Simulation summary

Calculations on Nb5Rh4Au (P4/mmm) with r2SCAN yield an electrons per atom (filled shells, Nb 4d) of 4.2, a band centre from the Fermi level (filled shells, Nb 4d) of -2.39 eV, an electrons per atom (filled shells, Rh 4d) of 8.2, a band centre from the Fermi level (filled shells, Rh 4d) of -3.01 eV, an electrons per atom (filled shells, Au 5d) of 9.5 and a band centre from the Fermi level (filled shells, Au 5d) of -5.34 eV.

Calculations on tetragonal Ti₄CoAg (P4/mmm, No. 123) with r2SCAN yield a shear modulus of 64.8 GPa, a Young's modulus of 167 GPa, a Poisson ratio of 0.29, a density of 6.29 g/cm³, a hydrostatic bulk modulus of 129 GPa and a universal anisotropy index of 0.64.

Calculations on rhombohedral BiMg₂ZrO₆ (R3, No. 146) with r2SCAN yield a hole mass (in the ab plane) of 4.7 m_e and a hole mass (along c) of 6.8 m_e.

Calculations on rhombohedral Cs₂YHg₃F₁₂ (R-3m, No. 166) with r2SCAN yield a permittivity at 633 nm (ε1) of 2.1 and a permittivity at 633 nm (ε2) of 0.12.

Calculations on monoclinic NaCaAlSi₂O₇ (P2₁, No. 4) with HSE06 yield a theoretical band gap of 6.49 eV.

Calculations on monoclinic C₂₈H₂₀CoN₈O₁₂ (C2, No. 5) with r²SCAN+rVV10 yield a magnetisation of 0.050 T.

With r²SCAN+rVV10, we obtain for tetragonal Ba₄P₂O (I4mm, No. 107) a mean electron mass of 0.31 m_e.

With HSE06, we obtain for monoclinic Ta₂SeS₂ (P2₁/m, No. 11) a theoretical band gap of 0.00 eV.

Calculations on CsLiPuBr5 (C2/c) with r²SCAN+rVV10 yield a sizes of spin moments (with spin-orbit coupling, Pu) of 4.63 μB and a net spin moment (with spin-orbit coupling) of 4.85 μB per formula unit.

With r2SCAN, we obtain for orthorhombic Ta₅Al₂Sn (Fmmm, No. 69) a mean interband ε2 from 800 to 2500 nm of 33.

Calculations on CsMnAmSe3 (Cmcm) with r²SCAN+rVV10 yield an electron mass (along c) of 2.6 m_e and an electron mass (along a) of 25 m_e.

Calculations on NiCoSe2 (P-4m2) with r²SCAN+rVV10 yield an energy of formation of -0.26 eV/atom.

With r2SCAN, we obtain for tetragonal Sc₂ZrTiO (P4/mmm, No. 123) a net moment of 0.00 μB/atom.

With HSE06, we obtain for Cu3O2F2 (P21/c) a theoretical band gap of 3.63 eV.

With r²SCAN+rVV10, we obtain for monoclinic SrLa₅Se₆ (C2/m, No. 12) a resistivity times mean free path along worst axis of 20.9 ×10⁻¹⁶ Ω m².

With r2SCAN, we obtain for half-Heusler HoNiBi an electrons per atom (filled shells, Ho 5d) of 2.3, a band centre from the valence band top (filled shells, Ho 5d) of -2.61 eV, an electrons per atom (filled shells, Ni 3d) of 9.0, a band centre from the valence band top (filled shells, Ni 3d) of -1.85 eV, an electrons per atom (filled shells, Bi 6s) of 1.6 and a band centre from the valence band top (filled shells, Bi 6s) of -11.58 eV.